Mo4AgGeC2 [P-6m2] was studied in DFT (r2SCAN), where its ΔH$_{f}$ equals 0.03 eV/atom.